First-principles data

[GGA-PBEsol] Ga2NbZr3 in P-3m1: ω_log = 15.7 meV, λL (clean limit) = 76 nm, ξ0 (clean limit) = 56 nm, relative spread of the superconducting gap Δk across the Fermi surface = 49 %, electron–phonon coupling constant times mean square phonon energy = 202 meV²